crystal, case, theory, remark, result
Ir_n (n = 5) on bare rutile-phase TiO2(110), lowest heaped or upright form, r2SCAN+rVV10, depends on the slab's thickness, "shortest Ir-Ir distance in the cluster 2.40 Å; closest contact with a surface O atom 2.03 Å; cluster net charge from Bader analysis 0.83 e; net Hirshfeld spin moment of the cluster 0.9 μB; adhesion energy of the cluster to the support, without cluster relaxation energy (positive = attractive) 8.16 eV"
a 3-atom Ir cluster on Ru(0001), lowest flat-lying form, r2SCAN+rVV10, -, "shortest Ir-Ir distance in the cluster 2.55 Å; closest contact with a surface Ru atom 2.38 Å; cluster net charge from Bader analysis -0.89 e; net Hirshfeld spin moment of the cluster 0.0 μB; adhesion energy of the cluster to the support, without cluster relaxation energy (positive = attractive) 13.06 eV"